Calculated properties

wurtzite AlN with B on 4.17% of the cation sites, (0001) film at 0% biaxial strain, one quasi-random Al46B2N48 cell
functional: r²SCAN+rVV10
remark: this method missed its lab check
electromechanical coupling kt²: 6.2 %

non-crystalline Si₄O₅N₂, one Ne atom, at one supercell's bottleneck, ringed by 7 Si, 3 N and 4 O atoms and centred 2.2 Å from the nearest atom of the empty host, with a closest Ne–O contact of 2.40 Å
functional: transition-state theory on r²SCAN+rVV10
remark: not checked against measurements; a learned potential made the glass; uncertain by an order of magnitude or more; a real film may be far more permeable
log10 of the permeability in mol/(m s Pa) (that cell's, dilute gas, 25 °C): -19.0
log10 of the permeability in mol/(m s Pa) (that cell's, dilute gas, 200 °C): -17.1
log10 of the permeability in mol/(m s Pa) (that cell's, dilute gas, 400 °C): -16.1
log10 of the permeability in mol/(m s Pa) (that cell's, dilute gas, 900 °C): -15.0